{"formula": "a single Au adatom on graphene under 1.5% of biaxial tension", "xc": "GGA-PBEsol", "remark": "the same calculation in r2SCAN+rVV10 missed its lab check on metal adatoms", "Ead, free-atom reference (negative for exothermic adsorption) [eV]": -0.444}
{"formula": "single Cr adatom on the Cu(111) surface", "xc": "GGA-PBEsol", "remark": "the same calculation in r2SCAN+rVV10 missed its lab check on metal adatoms", "Ead, free-atom reference (negative for exothermic adsorption) [eV]": -2.555}
{"formula": "single P adatom on the Ti(0001) surface", "xc": "RPBE", "remark": "not checked against measurements", "Ead, free-atom reference (negative for exothermic adsorption) [eV]": -5.194}
{"formula": "a single Mo adatom on Al(111) with Mn in a quarter of its top layer", "xc": "r2SCAN+rVV10", "remark": "this method missed its lab check on metal adatoms; the adatom is metastable, as it's lower once it enters or rearranges the surface; the adatom is partly embedded, or the surface buckles under it; the added element's arrangement is assumed", "Ead, free-atom reference (negative for exothermic adsorption) [eV]": -3.655}
{"formula": "O monomer on the bare WC(0001) surface with W termination", "xc": "RPBE", "remark": "not checked against measurements", "Ead, free-atom reference (negative for exothermic adsorption) [eV]": -7.129}
{"formula": "single Rh adatom on the Pt(100) surface", "xc": "GGA-PBEsol", "remark": "the same calculation in r2SCAN+rVV10 missed its lab check on metal adatoms; functionals disagree on its spin", "Ead, free-atom reference (negative for exothermic adsorption) [eV]": -5.826}
{"formula": "Au adatom on bare GaAs(110)", "xc": "GGA-PBEsol", "remark": "the same calculation in r2SCAN+rVV10 missed its lab check on metal adatoms", "Ead, free-atom reference (negative for exothermic adsorption) [eV]": -2.506}
{"formula": "isolated Au adatom on H-terminated Ge(100)-(2×1) (one H per dimer atom)", "xc": "HSE06+D3(BJ)//r2SCAN+rVV10", "remark": "the same calculation in r2SCAN+rVV10 missed its lab check on metal adatoms; the adatom is metastable, as it's lower once it enters or rearranges the surface", "Ead, free-atom reference (negative for exothermic adsorption) [eV]": -2.019}
{"formula": "single P adatom on the Re(0001) surface", "xc": "GGA-PBEsol", "remark": "not checked against measurements", "Ead, free-atom reference (negative for exothermic adsorption) [eV]": -5.711}
{"formula": "single Co adatom on the Co/Ta(110) surface alloy with 25% Co in the top layer", "xc": "RPBE", "remark": "the same calculation in r2SCAN+rVV10 missed its lab check on metal adatoms; it's partly embedded in the top layer; functionals disagree on its spin; the slab's magnetism may be an artefact; the added element's arrangement is assumed", "Ead, free-atom reference (negative for exothermic adsorption) [eV]": -4.356}
{"formula": "a single Pb adatom on Ir(111)", "xc": "RPBE", "remark": "the same calculation in r2SCAN+rVV10 missed its lab check on metal adatoms", "Ead, free-atom reference (negative for exothermic adsorption) [eV]": -3.782}
{"formula": "single Ta adatom on the Nb(100) surface", "xc": "RPBE", "remark": "the same calculation in r2SCAN+rVV10 missed its lab check on metal adatoms", "Ead, free-atom reference (negative for exothermic adsorption) [eV]": -6.794}